Computed values

one Mo atom on free-standing monolayer 1H-MoS2 with two neighbouring empty S columns was studied in rev-vdW-DF2 on r²SCAN+rVV10 geometries (remark: not checked against measurements; a lower path may be missing; leaving the opening costs more), where its activation energy for penetration of the sheet from the site where it lands equals 1.82 eV and its cross-layer diffusion barrier from the global-minimum site equals 2.07 eV.

Within DFT-HSE06, Ti(Hf) in baddeleyite-type hafnium oxide (μ_tot(q = -1) = 1 μB, μ_tot(q = -2) = 2 μB) (remark: the host also self-traps holes; such energies were too low in their lab check) is found to have a vertical emission energy for radiative capture of a hole by the defect in charge state -2 of 4.40 eV.

An O atom (bonded to 3 In; 3.50 Å from the defect) at an O vacancy (charge +2; the missing O was bonded to 4 In; nearest metals In at 2.1 Å, In at 2.4 Å, In at 2.5 Å, In at 2.6 Å and Zn at 3.7 Å) in a-InGaZnO (In:Ga:Zn = 5:1:3) was studied in DFT-r2SCAN (remark: not checked against measurements; a learned potential made the glass; without the cell's charged background, about 0.2 eV higher per unit of positive charge; with the core hole its sign may differ), where its O 1s XPS binding energy shift (initial-state approximation) referenced to the mean of all O sites in the defect-free film equals 0.19 eV and its initial-state chemical shift of the O 1s XPS binding energy from the same atom's defect-free value equals 0.24 eV.

HfO₂:Ce in the polar orthorhombic phase at 6.25% cation substitution, the dopants filling adjacent (010) cation planes in turn (zero stress, Hf₃₀Ce₂O₆₄ supercell, homogeneous polarization switching via the tetragonal phase) was studied in DFT-PBEsol (remark: the same calculation in r2SCAN+rVV10 missed its lab check; real films switch at far lower fields), where its E_c (intrinsic, max. path slope, forward) equals 16.4 MV/cm and its E_c,int from the path's maximum slope, backward direction equals 16.5 MV/cm.

The reaction HfCl4 → HfCl3* + Cl* at a full inhibitor layer of benzenethiol (bound by PhSH → C6H5* + S* + ½ H2; 1.9 per nm²) on bare ruthenium(0001) (1.57 nm² surface unit cell) was studied in r²SCAN+rVV10 (remark: not checked against measurements; the inhibitors move aside, over an unknown barrier), where its reaction energy to the adsorbed products, relative to the separated reactants equals -0.74 eV.

gaseous VCl3(NCO) (name: trichloro(isocyanato)vanadium) was studied in ωB97X-D3(BJ), where its Hirshfeld charge on V equals 0.43 e, its Hirshfeld partial charge on each chlorine atom equals -0.10 e, its Hirshfeld charge on the isocyanato ligand equals -0.14 e, its unpaired spin population on vanadium from Hirshfeld analysis equals 0.92, its unpaired spin population on each chlorine from Hirshfeld analysis equals 0.03 and its Hirshfeld spin population on the isocyanato ligand equals 0.02.

the aqueous cleavage of the Ge-S bond of Ge(OH)3-SGeH3 (a cluster model of sulfur-passivated germanium) by OH⁻ (3 further explicit waters, etchant at 1 mol/L, associative path) was studied in ωB97M-V/SMD//B3LYP-D4 (remark: this method missed its lab check), where its reactant complex (RC) electronic energy relative to infinitely separated reactants equals -86.0 kJ mol⁻¹, its relative electronic energy of TS1 (Ge–O bond forming, separated reactants = 0) equals -45.7 kJ mol⁻¹, its electronic energy of the intermediate adduct with respect to the isolated reactants equals -92.7 kJ mol⁻¹, its electronic energy of the second transition state (Ge–S bond breaking) with respect to the isolated reactants equals -78.7 kJ mol⁻¹ and its electronic energy of the post-reaction complex with respect to the separated reactants equals -95.1 kJ mol⁻¹.

An ordered alloy with Te substituting for 1 of 16 Si atoms in silicon [Fd-3m] (charge-neutral Si₁₅Te cell with F-43m symmetry, sheared on the (111) plane in the [11-2] direction, remaining stresses relaxed to zero) was studied in DFT-r2SCAN (remark: on a coarse k-mesh that may miss the band edges), where its energy gap E_g at the strain where the r2SCAN stress is largest (top of the filled states to bottom of the empty states, vanishing if the solute adds free electrons or holes) equals 0.00 eV.

An In atom (bonded to 4 O and 1 H; to 5 O without the defect; 1.86 Å from the defect) at an O vacancy holding one H (charge +1; as H on metal; the missing O was bonded to 1 In and 2 Ga; nearest metals Ga at 2.1 Å, In at 2.3 Å, Ga at 2.7 Å, Ga at 3.3 Å and In at 3.5 Å) in amorphous In-Ga oxide (In:Ga = 3:1) was studied in LAK on r²SCAN geometries (remark: such values missed their lab check, which had only other elements; a learned potential made the glass), where its ¹¹⁵In NMR quadrupolar coupling parameter C_Q equals -241 MHz.

H₃O⁺-assisted hydrolysis of Si(CH₃)₃–NHSiH₃ (a cluster mimicking SiCN) at the Si–N bond in water (plus 3 explicit H2O, etchant conc. 1 M, proceeding associatively) was studied in PBE0-D3(BJ)/SMD//B3LYP-D4 (remark: this method missed its lab check), where its reactant-complex free energy at 25 °C, referenced to the free reactants equals 1.5 kJ mol⁻¹, its Gibbs free energy of the first transition state (Si-O bond formation) relative to the separated reactants at 25 °C equals 39.3 kJ mol⁻¹, its Gibbs free energy of the intermediate (adduct) relative to the separated reactants at 25 °C equals 33.7 kJ mol⁻¹ and its Gibbs free energy of the product complex relative to the separated reactants at 25 °C equals -30.3 kJ mol⁻¹.

tetragonal (P42/nmc) HfO2 with Ti on 12.5% of the cation sites (clamped to the polar phase's (111) plane at 0% biaxial strain, in its own lowest orientation, one quasi-random Hf28Ti4O64 cell) was studied in r²SCAN+rVV10 (remark: this method missed its lab check; the tetragonal cell is distorted, and is tetragonal only on average), where its ε_r^S (static, mean) equals 31.0, its static relative permittivity perpendicular to the film plane, strain held fixed, 4-fold axis inclined about 55° to the normal equals 30.6, its lowest principal static dielectric constant at constant strain equals 18.6, its intermediate principal low-frequency dielectric constant at constant strain, ionic plus electronic equals 35.9 and its highest principal static k value at fixed strain equals 38.4.

Within transition-state theory on RPBE, a Pt adatom on Ni(110) (remark: the same calculation in r2SCAN+rVV10 missed its lab check on barriers; the prefactor is assumed, and may be tenfold off) is found to have a surface exchange rate per path for the adatom at 25 °C of 9500 s⁻¹, a surface exchange rate per path for the adatom at 100 °C of 420000 s⁻¹, a surface exchange rate per path for the adatom at 250 °C of 3.2e+07 s⁻¹ and a surface exchange rate per path for the adatom at 400 °C of 3.4e+08 s⁻¹.

Mn(Al) in nickel monoaluminide [Pm-3m] (rich conditions defined by equilibrium with the elemental solids or by vacancy formation energies falling to zero, other intermetallic or compound phases disregarded) was studied in optB86b-vdW on r²SCAN geometries (remark: not checked against measurements), where its solution energy of Mn under Ni-rich conditions, relative to bulk Mn equals -0.12 eV and its solution energy of Mn under Al-rich conditions, relative to bulk Mn equals 0.94 eV.

Within ωB97M-V without VV10//ωB97X-D3(BJ), gaseous COBr (name: bromooxocarbon) is found to have a dipole moment of 0.39 D.

Within RPBE, a single adsorbed W atom on W(110) surface-alloyed with Al to 25% of the top layer (remark: not checked against measurements; the added element's arrangement is assumed) is found to have an activation energy for adatom hopping along the easiest direction of 1.751 eV.

Within r²SCAN+rVV10, rutile TiO2 with 1 Mg for Ti and 1 O vacancy in 8 formula units (lowest arrangement found, (110) film at 0% biaxial strain, space group Cm, the ideal rutile cell's axes a ≤ b) (remark: this method missed its lab check; for one orientation of the dopants; the cell is polar, so this may be a frozen ferroelectric's response; r2SCAN+rVV10 missed a lab check of how strain shifts anatase's soft mode; undoped rutile TiO2 comes out much too soft) is found to have a frequency of the a-polarised soft phonon of 90 cm^-1, a frequency of the soft mode polarized along b of 90 cm^-1, an ω_soft (E ∥ c) of 116 cm^-1, a fractional soft-mode contribution to ε_ion along a of 0.12, a fraction of the b-axis ionic permittivity due to the soft mode of 0.12 and a fractional soft-mode contribution to ε_ion along c of 0.31.

O-precovered Mo(110) (8.0 O per nm²) with adsorbed H₂ (1.12 nm² surface supercell) was studied in rev-vdW-DF2 (remark: this method missed its lab check on clean surfaces), where its surface binding energy of the adsorbate, E_b (negative if bound) equals -0.07 eV.

Within HSE06-D3//r²SCAN+rVV10, EtSH adsorbed on dried amorphous SiO2, with strained, exposed Si and 1.4 free OH per nm² (molecular adsorption, coverage 0.69 nm⁻²) (remark: the same calculation in r2SCAN+rVV10 missed its lab check; one small patch, and a learned potential made the glass; the surface is metastable, as it has a lower form; at best metastable, as a reacted form is lower in r2SCAN+rVV10) is found to have an adsorption energy, negative when adsorption is favourable of -1.06 eV.

the exit-channel complex of the gas-phase TaI₅ + Si₂H₆ → Ta(SiH₃)I₄ + SiH₃I silylation (spin multiplicity 1) was studied in ωB97X-D3(BJ), where its Ta–I distance (bond broken in the reaction) equals 4.30 Å, its Ta-I Mayer bond order (bond broken by the reaction) equals 0.04, its bond length d_Si–Si of the cleaving bond equals 4.15 Å, its MBO(Si–Si), bond broken by the reaction equals 0.00, its d(Ta–Si) for the bond formed by the reaction equals 2.46 Å and its Mayer bond order of the new Ta–Si bond made by the reaction equals 1.06.

Within DFT-PBEsol, Al-doped rutile TiO₂ with 1 Al replacing Ti and 1 interstitial H per 8 formula units (most stable configuration found, (101)-oriented film pseudomorphic on RuO₂, P1 symmetry, axes of the ideal rutile cell) (remark: the same calculation in PBEsol on the r2SCAN+rVV10 structure missed its lab check; for one orientation of the dopants) is found to have an ε_∞ along a of 6.68, an electronic dielectric constant ε_∞ along b of 6.42 and an optical-frequency dielectric constant for E ∥ c of 7.53.

Si(CH₃)₃(N(C(CH₃)(NCH₃))(CH₃))/Ir(111) was studied in rev-vdW-DF2, where its adsorption-induced change in zero-point energy equals 0.04 eV, its Bader charge on the adsorbate (net) equals -0.14 e, its work function change upon adsorption at one adsorbate per 1.61 nm² equals -1.31 eV and its harmonic ν_max of the adsorbate equals 3060 cm^-1.

Within DD-RSH-CAM, Kᵢ in c-indium oxide (remark: a lower state may be missing; this method missed its lab check) is found to have a highest stable defect charge state of 1 e and a lowest value of q among the stable charge states of 0.00 e.

an isolated K⁰–Pb⁰ atom pair (head-on approach along the lowest potential curve found, at the stated c.m. energy) was studied in scalar-relativistic PBE0 (remark: not checked against measurements; lacks spin-orbit coupling, which matters here), where its minimum interatomic separation R_min in a collision at 1 eV equals 2.353 Å, its minimum interatomic separation R_min in a collision at 3 eV equals 2.154 Å, its minimum interatomic separation R_min in a collision at 10 eV equals 1.816 Å, its minimum interatomic separation R_min in a collision at 30 eV equals 1.500 Å and its minimum interatomic separation R_min in a collision at 100 eV equals 1.166 Å.

Within PBEsol at r²SCAN's lattice, O on N's site next to interstitial O in β-Si3N4 [P63/m] (charge -1, Cs symmetry, atom: the defect's O with the longer distance to its nearest Si, with 2 Si as neighbours) (remark: the structure may be metastable in r2SCAN) is found to have a highest single-atom vibrational wavenumber with all other atoms frozen of 853 cm^-1.

a 4-atom Au cluster on the bare α-Al₂O₃(0001) surface (not reacted with the substrate) was studied in rev-vdW-DF2 (remark: the same calculation in r2SCAN+rVV10 missed its lab check; the flat form isn't level), where its energy of the heaped or upright form less the flat-lying form equals 0.17 eV.

an isolated He⁰–Br⁰ atom pair (lowest-lying state found, measured from the free-atom dissociation limit) was studied in scalar-relativistic PBE0 (remark: not checked against measurements), where its pair potential V(r) at r = 1.3 Å equals 5.860 eV, its pair potential V(r) at r = 1.4 Å equals 4.142 eV, its pair potential V(r) at r = 1.5 Å equals 2.927 eV, its pair potential V(r) at r = 1.6 Å equals 2.065 eV, its pair potential V(r) at r = 1.8 Å equals 1.020 eV and its pair potential V(r) at r = 2 Å equals 0.495 eV.

Within DFT-HSE06, a vacant O site near the interface of orthorhombic-phase Hf₀.₅Zr₀.₅O₂(100) on amorphous SiO₂ (2-coordinated site (all Si) in amorphous SiO₂, 2.1 Å away from interface 2) (remark: one site in one model; a metastable level; this method missed its lab check) is found to have a position of the +1/0 level above the valence-band top of orthorhombic Hf₀.₅Zr₀.₅O₂ of 0.57 eV, a transition level below conduction band of orthorhombic Hf0.5Zr0.5O2 (+1/0) of 5.00 eV, a (+1/0) charge transition level above the a-SiO₂ VBM of 1.07 eV and a depth of the (+1/0) defect level below the conduction band edge of amorphous SiO₂ of 6.40 eV.

Within transition-state theory on r²SCAN+rVV10 (no better than guessing on published processes), the initial uptake of tetraisopropoxohafnium with no inhibitor on bare Cu(111) against β-Si₃N₄(0001) with OH and NH densities of 6.0 and 6.0 nm⁻² (partial pressure of the precursor: 10 Pa) (remark: this method missed its lab check on sticking probabilities; first steps on ideal surfaces, not a film's selectivity; the slab has a lower form; this approach missed its lab check on selectivity; uptake on Cu(111) may be too high) is found to have a decades of uptake selectivity, Cu(111) over hydroxylated Si₃N₄, at 150 °C of 0.0, a decades of uptake selectivity, Cu(111) over hydroxylated Si₃N₄, at 250 °C of 0.0 and a decades of uptake selectivity, Cu(111) over hydroxylated Si₃N₄, at 350 °C of -0.1.

a (110) superlattice of perovskite SrTiO3 and BaZrO3 (1 and 1 cation planes in turn, stress-free, space group Fmm2, pseudocubic axes a ≤ b, single domain at 0 K and fixed strain) was studied in DFT (LDA) (remark: the same calculation in r2SCAN+rVV10 missed its lab check; the cell is polar, so this may be a frozen ferroelectric's response; omits the quantum motion that keeps real SrTiO3 non-polar), where its orientationally averaged static dielectric constant equals 47.0, its zero-frequency relative permittivity along the layer normal equals 55.6, its static dielectric tensor component ε_aa equals 55.5, its static permittivity ε_b equals 55.5 and its static permittivity parallel to the c axis equals 30.1.

the reaction IrHCl₃(g) + e⁻ → IrHCl₂⁺(g) + Cl(g) + 2e⁻ was studied in PBE0-D3(BJ)//ωB97X-D3(BJ) (remark: not checked against measurements), where its thermochemical threshold E_th(0 K) equals 12.00 eV.

Si(B) in hexagonal boron nitride was studied in DFT-HSE06, where its r_min(Si–N), charge state q = +1 equals 1.66 Å, its off-centre displacement of the Si atom at charge +1 equals 0.83 Å, its r_min(Si–N), charge state q = 0 equals 1.68 Å, its off-centre displacement of the Si atom at charge 0 equals 0.56 Å, its r_min(Si–N), charge state q = -1 equals 1.73 Å and its off-centre displacement of the Si atom at charge -1 equals 0.89 Å.

Within DFT-HSE06, a Si dangling bond (backed by three Si, a centre of the Pb family) near the interface of Si(110) with a SiO₂ interlayer beneath HfO₂ (distance from interface 4 0.9 Å, within Si, underside (110) face adjoining SiO₂) (remark: one site in one model; this method failed its lab check) is found to have a vertical transition level relative to the Si valence band maximum, q = 0 → -1 of 1.35 eV, an ionic relaxation energy in charge state -1 after a vertical transition from charge state 0 of 0.32 eV, a vertical transition level relative to the Si valence band maximum, q = -1 → 0 of 0.57 eV, an ionic relaxation energy in charge state 0 after a vertical transition from charge state -1 of 0.46 eV and a mass-weighted structural difference between the equilibrium geometries in charge states 0 and -1 of 3.3 amu^½ Å.